[WC] Cs₂TlCl₅ [No. 107], +0.75% uniaxial strain along [110]: electron effective mass m* = 0.73 m₀
[LDA] ZnIn2SnO6 [R3]: electron effective mass m* = 0.17 m₀
[PBEsol+D3(BJ)] CaBeAsH [No. 156], on the lattice of CaBePH: electron effective mass m* = 0.68 m₀
[r²SCAN] HgB2GeO6 [R-3], -2.25% biaxial strain in the (11-20) plane: electron effective mass m* = 0.49 m₀
[mBJ] ZnAl₃AsTe₄ [No. 1] (remark: doubtful): electron effective mass m* = 0.43 m₀
[r2SCAN+D3(BJ)] gold(III) chloride [No. 14], at 2 GPa: electron effective mass m* = 1.98 m₀
[MGGAC] ScAl₆BAs₈ [No. 156]: electron effective mass m* = 0.16 m₀
[WC] BaSrPb₂Te₄ [No. 10]: electron effective mass m* = 0.19 m₀
[GGA-PBEsol] MgPb₃S₂SeTe [No. 107]: electron effective mass m* = 0.20 m₀
[GGA-PBEsol] AgAlSiS4 [I-4]: electron effective mass m* = 0.40 m₀
[LDA] C₂H₁₂Ga₂N₂ [No. 14], at 2 GPa: electron effective mass m* = 1.53 m₀
[r²SCAN] wurtzite zinc telluride, -2.4% biaxial strain in the (10-10) plane, other dimensions held: electron effective mass m* = 0.20 m₀; vs experiment: unstrained ZnTe (F-43m): electron mass 0.12 m_e (average weighted mass)